Simulation summary

1. wurtzite ZnO (P63mc, No. 186), H interstitial defect adjacent to Ga at the Zn position: r2SCAN meta-GGA E_bind (Ga(Zn) (q = +1) + H(i) (q = +1) -> (Ga(Zn)-H(i)) (q = +2), positive if bound) -0.52 eV
2. Chevrel phase TmMo6Se8, (10-11) surface plane, terminated by half a layer of Tm, with Se beneath: r2SCAN meta-GGA surface energy γ 0.38 J/m²
3. tetragonal Fe2B (I4/mcm, No. 140): r2SCAN meta-GGA saturation magnetization 1.97 T, P(E_F) -58 %; vs experimental value: saturation magnetisation 1.596 T (tetragonal, 293 K)
4. In0.492Al0.508P (F-43m), random alloy: r²SCAN+rVV10 mean nearest-neighbour In–P distance 2.53 Å, mean nearest-neighbour Al–P distance 2.38 Å
5. Th2NiB10 (Pbam, No. 55), (100) surface plane, terminated by half a layer of ThB2, with B beneath: r2SCAN meta-GGA E_vac − E_F 4.37 eV
6. SrSnO3 (Cmcm, No. 63), interstitial O, in the growth regime where the defect forms most readily: r²SCAN with HSE06 band edges (remark: further charges may be stable) formation energy for E_F in the middle of the band gap 2.98 eV
7. K7BaY2B15O30 (R32), Be on B's site, site 9d at 0.75 0 0: r²SCAN with HSE06 band edges (remark: further charges may be stable) emission FWHM at 300 K for electron capture in charge state 0 1.01 eV
8. ferroelectric orthorhombic HfO2, Sr at the Hf position adjacent to Sr at the Hf position: HSE06 hybrid DFT (remark: shallow levels aren't counted) minimum stable charge -4 e